| Compound | System | Functional | Remark | Result |
|---|---|---|---|---|
| the reaction CH3NCCH2* → CH3N* + CH2C* on Al/Ni-terminated NiAl(110) | - | optB88-vdW//rev-vdW-DF2 | the same calculation in rev-vdW-DF2 missed its lab check | E$_a$ from the adsorbed reactant 1.18 eV; saddle-point energy with respect to the gaseous reactant -0.73 eV |
| the reaction AlBrI3* → AlBrI2* + I* on Al-terminated Al3Ti(110) | - | r2SCAN+rVV10//rev-vdW-DF2 | the same calculation in rev-vdW-DF2 missed its lab check | E$_a$ from the adsorbed reactant 0.81 eV |
| the reaction CHCCHCHC* → CCHCHC* + CH* on Ni(111) | - | optB88-vdW//rev-vdW-DF2 | the same calculation in rev-vdW-DF2 missed its lab check | E$_a$ from the adsorbed reactant 1.18 eV |
| cyclo[C(CH$_2$CH$_3$)(SiI$_3$)CHCHCHCH](ad) → C2H5C5H4(ad) + SiI$_3$(ad) on NiSi(111) (Ni/Si termination) | - | r2SCAN+rVV10//rev-vdW-DF2 | the same calculation in rev-vdW-DF2 missed its lab check; the saddle is mainly another motion than the bond's breaking; further bonds break past the saddle | E$_a$ from the adsorbed reactant 0.91 eV; saddle-point energy with respect to the gaseous reactant -1.23 eV |
| the reaction CN* → C* + N* on Si-terminated tetragonal MoSi2(112) | - | optB88-vdW//rev-vdW-DF2 | the same calculation in rev-vdW-DF2 missed its lab check; the surface itself rearranges; a much lower path may exist | E$_a$ from the adsorbed reactant 1.85 eV |
| the reaction C2H4* → 2 CH2* on Mo(110) | - | rev-vdW-DF2 | this method missed its lab check | E$_a$ from the adsorbed reactant 0.88 eV; saddle-point energy with respect to the gaseous reactant -0.91 eV |
| the reaction AlH(acac)* → Al(acac)* + H* on Al/Co-terminated CoAl(110) | acac: acetylacetonate | RPBE//rev-vdW-DF2 | - | E$_a$ from the adsorbed reactant 0.05 eV |
| CH$_3$C(O)O* dissociation to CH$_2$C(O)O* + H* at the (211) surface of iridium | - | optB88-vdW//rev-vdW-DF2 | the same calculation in rev-vdW-DF2 missed its lab check | E$_a$ from the adsorbed reactant 1.50 eV |